Calculated properties

RuO4 adsorbed on a full inhibitor layer of butyl(dimethylamino)dimethylsilane (bound by SiMe2(nBu)(NMe2) + H* → SiC6H15* + C2H7N; 2.1 per nm²) on non-crystalline SiO$_2$ with 4.1 surface OH groups per square nanometer (slab cell with a surface area of 1.45 nm²) was studied in rev-vdW-DF2//r2SCAN+rVV10 (remark: not checked against measurements; one patch of a glass that a learned potential made; the slab has a lower form), where its non-dissociative adsorption energy (negative if bound) equals -0.49 eV. Within optB88-vdW//r2SCAN+rVV10, HfCl4 adsorbed on a full inhibitor layer of 1-hexyne (bound by BuCCH → C6H9* + ½ H2; 6.1 per nm²), less one molecule per cell, on clean Cu(111) (slab cell with a surface area of 1.48 nm²) (remark: not checked against measurements; the adsorbed precursor has a lower state, perhaps behind a barrier) is found to have a non-dissociative adsorption energy (negative if bound) of -0.68 eV. Mo(CO)6 adsorbed on a full inhibitor layer of hexanethiol (bound by HexSH + OH* → C6H13S* + H2O; 4.5 per nm²), less one molecule per cell, on non-crystalline Al$_2$O$_3$ with 7.2 surface OH groups per square nanometer (slab cell with a surface area of 1.11 nm²) was studied in rev-vdW-DF2//r2SCAN+rVV10 (remark: not checked against measurements; one patch of a glass that a learned potential made; the slab has a lower form), where its non-dissociative adsorption energy (negative if bound) equals -0.46 eV. MoOF4 adsorbed on clean W(110) (slab cell with a surface area of 1.13 nm²) was studied in r2SCAN+rVV10 (remark: the adsorbed molecule has a nearly broken bond), where its non-dissociative adsorption energy (negative if bound) equals -4.13 eV. Within optB88-vdW//r2SCAN+rVV10, (cyclopentadienyl)tris(dimethylamido)hafnium adsorbed on a full inhibitor layer of 1,3-dimethylimidazol-2-ylidene (bound by IMe + H* → C5H9N2*; 0.8 per nm²) on non-crystalline HfO$_2$ with 6.7 surface OH groups per square nanometer (slab cell with a surface area of 1.19 nm²) (remark: not checked against measurements; it binds more strongly between the inhibitors; one patch of a glass that a learned potential made) is found to have a non-dissociative adsorption energy (negative if bound) of -1.37 eV. Methoxo(methyl)bis(methylcyclopentadienyl)hafnium adsorbed on a full inhibitor layer of butanal (bound by butanal → C4H8O*; 0.9 per nm²) on a-Si$_3$N$_4$ surface bearing 4.3 NH$_2$ groups and 4.3 NH groups per nm² (slab cell with a surface area of 1.16 nm²) was studied in rev-vdW-DF2//r2SCAN+rVV10 (remark: not checked against measurements; one patch of a glass that a learned potential made; the slab has a lower form), where its non-dissociative adsorption energy (negative if bound) equals -0.99 eV. Tetrakis(dimethylamido)hafnium adsorbed on a full inhibitor layer of hexafluoroacetylacetone (enol) (bound by Hhfac → C5HO2F6* + ½ H2; 2.5 per nm²), less one molecule per cell, on clean Ru(0001) (slab cell with a surface area of 1.57 nm²) was studied in rev-vdW-DF2//r2SCAN+rVV10 (remark: not checked against measurements), where its non-dissociative adsorption energy (negative if bound) equals -1.35 eV.